## TiTe (space group P4/nmm), neutral Ti-on-Te antisite, 32-atom cell, Ti-rich
r2SCAN meta-GGA results
remark: doubtful: it includes the strain energy of another functional's geometry
defect formation energy: 1.2 eV

## orthorhombic SnGe2Si4 (space group #44), neutral silicon monovacancy (V_Si) (site 7 of 8), 28-atom host supercell, chemical potentials taken from the elemental phases
GGA-PBEsol results
defect formation energy: 1.9 eV

## monoclinic Ta3Nb8 (space group #12), neutral niobium monovacancy (V_Nb) (next to 7 Nb and 1 Ta), tantalum-rich, 33 atoms/cell
GGA-PBEsol results
defect formation energy: 3.0 eV

## tetragonal Ba3Ge2Te6 (space group #139), neutral interstitial barium (Ba_i), 33-atom host supercell, chemical potentials taken from the elemental phases
r2SCAN meta-GGA results
defect formation energy: -2.4 eV

## Cs3NaMo2O8 (space group P-3m1), neutral O vacancy (2-fold site), 28-atom cell, from the pure elements
GGA-PBEsol results
defect formation energy: 5.0 eV

## cubic Sc2Rh6B (space group #225), neutral boron monovacancy (V_B), 36-atom host supercell, chemical potentials taken from the elemental phases
MACE-MPA-0 (machine-learned potential) results
defect formation energy: 2.2 eV

## BaFeS2O8 (space group P-3), neutral S vacancy, 36-atom cell, from the pure elements
GGA-PBEsol results
defect formation energy: 6.7 eV

## triclinic AgCu3In (space group #2), neutral indium-on-copper antisite (In_Cu) (site 4 of 4), 30-atom host supercell, chemical potentials taken from the elemental phases
GGA-PBEsol results
defect formation energy: 0.4 eV

## Ta4Mo3 (space group R-3m), neutral Mo-on-Ta antisite (site 1 of 2), 28-atom cell, Mo-rich
GGA-PBEsol results
defect formation energy: -0.5 eV

## rhombohedral Ni2CuAl4 (space group #160), neutral aluminum monovacancy (V_Al) (site 1 of 4), 28-atom host supercell, chemical potentials taken from the elemental phases
PET-OMat-S (machine-learned potential) results
defect formation energy: 1.7 eV

## monoclinic Mg3HfTi2N6 (space group #12), neutral magnesium monovacancy (V_Mg) (site 1 of 2), 48-atom host supercell, chemical potentials taken from the elemental phases
PET-OMat-S (machine-learned potential) results
defect formation energy: 4.9 eV

## monoclinic Sc6InAlN8 (space group #8), neutral scandium monovacancy (V_Sc) (site 4 of 6), 32-atom host supercell, chemical potentials taken from the elemental phases
GGA-PBEsol results
defect formation energy: 9.3 eV